First-principles data

Co on the Al site at the (112)[1-10] symmetric tilt grain boundary of θ-CuAl2 (boundary loaded with 1.21 solute atoms per nm²) was studied in RPBE (remark: not checked against measurements; may include another fault beside the boundary; a lower structure may exist; a lower, rearranged form isn't counted), where its segregation energy relative to the equivalent site in bulk CuAl2 (negative if bound), most stable site equals -1.20 eV.